DFT results

PET-OMAD-S (machine-learned potential) run on KNa₂Cl₃ (Immm, orthorhombic), uniaxial [100] strain of +3%, laterally clamped finished: energy relative to the unstrained structure = 2.448 meV per atom, longitudinal stress in uniaxial tension (+) or compression (−) = 1.033 GPa
PET-OMat-S (machine-learned potential) run on half-Heusler NbFeBi finished: longitudinal wave velocity of the polycrystalline aggregate = 4.897 km/s, shear sound speed (polycrystalline) = 2.512 km/s, Debye characteristic temperature from elastic data = 314.8 K
MACE-MPA-0 (machine-learned potential) run on NaP₂BiSe₆ (P2₁, monoclinic), ε_biax = -1% in the (001) plane finished: energy relative to the unstrained structure = 0.439 meV per atom, average in-plane stress (σ_xx + σ_yy)/2 (tensile > 0) = -0.264 GPa
GGA-PBE run on alpha-quartz SiO₂ (P3₁21, trigonal), ε_biax = +1% in the (0001) plane finished: energy relative to the unstrained structure = 0.363 meV per atom, average in-plane stress (σ_xx + σ_yy)/2 (tensile > 0) = 0.793 GPa